DFT results

With PBEsol+D3, we obtain for wurtzite zinc monoselenide ((10-10) plane strained biaxially by +2.4%) an E_strain of 8.478 meV/atom and a mean in-plane stress σ_∥ (positive = tensile) of 2.474 GPa.
Calculations on ZnMgO2 in P4/mmm ((001) plane strained biaxially by +3%) with LDA+U yield an E_strain of 14.64 meV/atom and a mean in-plane stress σ_∥ (positive = tensile) of 8.273 GPa.
Calculations on Sn3Ge4Si3 in Cm (+3% biaxial strain in the (11-20) plane) with DFT-PBEsol yield an E_strain of 16.17 meV/atom and a mean in-plane stress σ_∥ (positive = tensile) of 3.298 GPa.
Calculations on GeSi2N4 in Cc ((010) plane strained biaxially by -0.5%) with PET-OMAD-S (machine-learned potential) yield an E_strain of 0.824 meV/atom and a mean in-plane stress σ_∥ (positive = tensile) of -2.533 GPa.
Calculations on IrCoAl4 in Cmmm (+1.5% uniaxial strain along [100], other dimensions held) with MACE-MPA-0 (machine-learned potential) yield an E_strain of 3.529 meV/atom and a tension-positive uniaxial stress of 4.623 GPa.
With MACE-MPA-0 (machine-learned potential), we obtain for MnCrB8 in C2/m ((001) plane strained biaxially by +0.5%) an E_strain of 0.654 meV/atom and a mean in-plane stress σ_∥ (positive = tensile) of 2.751 GPa.
Calculations on ZrHfCo4Si4 in C2/m (-2.4% (001) biaxial strain, out-of-plane dimension fixed) with PET-OMat-S (machine-learned potential) yield an E_strain of 21.67 meV/atom and a mean in-plane stress σ_∥ (positive = tensile) of -11.42 GPa.
Calculations on AlIn3P2As2 in Cm ((100) plane strained biaxially by +1.5%) with CHGNet 0.3.0 (machine-learned potential) yield an E_strain of 1.489 meV/atom and a mean in-plane stress σ_∥ (positive = tensile) of 0.675 GPa.
With DFT-PBEsol, we obtain for Al8P7As in Cm (+2% (010) biaxial strain, out-of-plane dimension fixed) an E_strain of 9.580 meV/atom and a mean in-plane stress σ_∥ (positive = tensile) of 3.513 GPa.
Calculations on NiFeB2 in Pmc21 (uniaxial strain ∥ [010]: -1.6%) with PET-OMat-S (machine-learned potential) yield an E_strain of 2.287 meV/atom and a tension-positive uniaxial stress of -5.795 GPa.
Calculations on GeBi2Sb2Se7 in P3m1 ((0001) plane strained biaxially by -0.5%) with rVV10 yield an E_strain of 0.375 meV/atom and a mean in-plane stress σ_∥ (positive = tensile) of -0.427 GPa.
Calculations on vanadium aluminium carbide MAX phase in P63/mmc (uniaxial strain ∥ [11-20]: +2.4%) with SevenNet-l3i5 (machine-learned potential) yield an E_strain of 3.391 meV/atom and a tension-positive uniaxial stress of 3.716 GPa.
Calculations on rutile TiO2 in P42/mnm (+2% uniaxial strain along [100], other dimensions held) with GFN1-xTB (tight binding) yield an E_strain of 2.238 meV/atom and a tension-positive uniaxial stress of 3.820 GPa.
Calculations on AlGaInAs3 in P3m1 (-4.5% (0001) biaxial strain, out-of-plane dimension fixed) with DFT-PBE yield an E_strain of 52.70 meV/atom and a mean in-plane stress σ_∥ (positive = tensile) of -7.990 GPa.
With DFT-PBE, we obtain for AlIn3As4 in R3m (+1.5% (0001) biaxial strain, out-of-plane dimension fixed) an E_strain of 4.797 meV/atom and a mean in-plane stress σ_∥ (positive = tensile) of 1.779 GPa.
With MACE-MPA-0 (machine-learned potential), we obtain for ZnHgTe2 in R3m ((11-20) plane strained biaxially by +3.6%) an E_strain of 18.69 meV/atom and a mean in-plane stress σ_∥ (positive = tensile) of 2.418 GPa.
Calculations on HfZrTi2Si4 in Pm (+3% uniaxial strain along [001], other dimensions held) with PET-OMAD-S (machine-learned potential) yield an E_strain of 9.227 meV/atom and a tension-positive uniaxial stress of 5.996 GPa.
With PET-MAD-S 1.6 (machine-learned potential), we obtain for Al10CoTa in R-3 ((0001) plane strained biaxially by -0.8%) an E_strain of 1.136 meV/atom and a mean in-plane stress σ_∥ (positive = tensile) of -1.555 GPa.
With DFT-r2SCAN, we obtain for Cd6Se5Te in Cm (+2.25% biaxial strain in the (010) plane) an E_strain of 6.203 meV/atom and a mean in-plane stress σ_∥ (positive = tensile) of 1.604 GPa.
Calculations on TiNi4GeO8 in F-43m ((111) plane strained biaxially by +2.25%) with rigid-ion Morse (force field) yield an E_strain of 11.12 meV/atom and a mean in-plane stress σ_∥ (positive = tensile) of 7.349 GPa.
With PBE+D3(BJ), we obtain for Ga2TeSe in P-6m2 (uniaxial strain ∥ [1-100]: +0.8%) an E_strain of 0.371 meV/atom and a tension-positive uniaxial stress of 0.572 GPa.
With PET-OMat-S (machine-learned potential), we obtain for silicon(IV) oxide (SiO2) in P6222 (+3% (11-20) biaxial strain, out-of-plane dimension fixed) an E_strain of 23.73 meV/atom and a mean in-plane stress σ_∥ (positive = tensile) of 8.640 GPa.
With DFT-PBE, we obtain for lanthanum lutetium oxide (LaLuO3) in C2/m (uniaxial strain ∥ [010]: -0.75%) an E_strain of 0.269 meV/atom and a tension-positive uniaxial stress of -0.671 GPa.
Calculations on In in I4/mmm (+1.2% biaxial strain in the (001) plane) with DFT-PBE (remark: doubtful) yield an E_strain of 0.822 meV/atom.